Within DFT-PBEsol, BaSrO4 (space group #65) (ε_biax = +0.5% in the (100) plane) (remark: without LO-TO splitting) is found to have a maximum zone-center phonon frequency (no LO-TO splitting) of 927 cm^-1.

Within hybrid DFT (HSE06), Zn3Al (space group #44) (remark: without LO-TO splitting) is found to have a maximum zone-center phonon frequency (no LO-TO splitting) of 275 cm^-1.

Within DFT-PBEsol, LaSbO3 (space group #160) (remark: without LO-TO splitting) is found to have a maximum zone-center phonon frequency (no LO-TO splitting) of 653 cm^-1.

Within hybrid DFT (HSE06), HgZn5S4Te2 (space group R3) (+3% shear strain between [11-20] and [0001]) (remark: without LO-TO splitting) is found to have a maximum zone-center phonon frequency (no LO-TO splitting) of 309 cm^-1.

Within PET-MAD-S 1.6 (machine-learned potential), In5N2As3 (space group #44) (remark: without LO-TO splitting) is found to have a maximum zone-center phonon frequency (no LO-TO splitting) of 538 cm^-1.

Within DFT-PBEsol, Nb5MoC3N3 (space group #156) (remark: without LO-TO splitting) is found to have a maximum zone-center phonon frequency (no LO-TO splitting) of 729 cm^-1.

PbZnSn2Se4 (space group Pmmm) was studied in MACE-MPA-0 (machine-learned potential) (remark: without LO-TO splitting), where its maximum zone-center phonon frequency (no LO-TO splitting) equals 152 cm^-1.

Within DFT (LDA), IrSb (space group P63/mmc) (+3.6% uniaxial strain along [1-100]) (remark: without LO-TO splitting) is found to have a maximum zone-center phonon frequency (no LO-TO splitting) of 184 cm^-1.